DFT results

Crystal  Symmetry  Case  Method  E<sub>f</sub> (unrelaxed) [eV]  Change in net magnetic moment [Bohr magnetons]
Ag<sub>3</sub>VO<sub>4</sub> (silver orthovanadate)  C2/c  Vac<sub>O</sub> (q = 0), Wyckoff position 8f (0.12, 0.27, 0.71), in the O-rich limit  r2SCAN meta-GGA  3.85  0.0
Ba<sub>4</sub>KSb<sub>3</sub>O  I4/mcm  V<sub>Ba</sub> (q = 0), in the barium-rich limit  r2SCAN+rVV10  5.34  1.9